Calculated properties

crystal & symmetry & case & theory & remark & result \\
\hline
Ta3SeI7 & P63mc & (10-10) surface & the study of adsorption in HSE06+D4 (starting from r2SCAN+rVV10's structures) & - & hydrogen adsorption energy E_ads at the HSE06-D4 level 0.58 eV \\
Pd4PbAs3 & Imm2, orthorhombic & (101)-oriented surface & the study of adsorption in HSE06+D4 (starting from r2SCAN's structures) & on one of two sides that nearly tie & hydrogen adsorption energy E_ads at the HSE06-D4 level -0.19 eV; HSE06-D4 adsorption energy of H relative to that of CO 0.58 eV \\
SrCaSi & Pnma, orthorhombic & (001)-oriented surface & the study of adsorption in HSE06+D4 (starting from r2SCAN's structures) & at this coverage & hydrogen adsorption energy E_ads at the HSE06-D4 level -0.42 eV \\
Zr3C2 & R-3m & (0001) surface & the study of adsorption in HSE06+D4 (starting from r2SCAN's structures) & - & hydrogen adsorption energy E_ads at the HSE06-D4 level -1.42 eV; chlorine adsorption energy E_ads at the HSE06-D4 level -3.21 eV; hydrogen adsorption energy minus chlorine adsorption energy using HSE06 with the D4 dispersion correction 1.79 eV \\
Hf5Ge2Sb2 & Cmce, orthorhombic & (100)-oriented surface & the study of adsorption in HSE06+D4 (starting from r2SCAN's structures) & - & hydrogen adsorption energy E_ads at the HSE06-D4 level -0.97 eV \\
zirconium monosulfide (ZrS) & P4/nmm, tetragonal & (001)-oriented surface, slab: large & the study of adsorption in HSE06+D4 (starting from r2SCAN's structures) & - & hydrogen adsorption energy E_ads at the HSE06-D4 level 0.09 eV \\
orthorhombic erbium chromite & - & (121)-oriented surface & the study of adsorption in HSE06+D4 (starting from r2SCAN's structures) & - & hydrogen adsorption energy E_ads at the HSE06-D4 level -0.93 eV \\
Zr6Sn2O & P4/mnc & (101) surface & the study of adsorption in HSE06+D4 (starting from r2SCAN's structures) & - & hydrogen adsorption energy E_ads at the HSE06-D4 level -1.43 eV \\